Calculated properties

crystal  symmetry  functional  share of Rashba's pattern in the conduction edge's spins in HSE06 [%]  valley splitting of the valence edge in HSE06 [meV]  excess of the least direct gap over the band gap with spin-orbit coupling in HSE06 [eV]
Mg6Bi3As  R-3  HSE06 with spin-orbit coupling  0.00  0.000  0.00